First-principles data

| crystal | space group | method | remark | energy of formation [eV/atom] |
|---|---|---|---|---|
| In4ScBAs5N | P3m1 | PET-OMat-S (machine-learned potential) | - | -0.08 |
| SnGeC$_{3}$ | Cm | LDA | doubtful: it includes the strain energy of another functional's geometry | 1.05 |
| K2TeCl3Br3 | R3m | r²SCAN+rVV10 | doubtful: it includes the strain energy of another functional's geometry | -1.41 |
| KSbO$_{2}$ | R$\bar{3}$m | r²SCAN | - | -1.22 |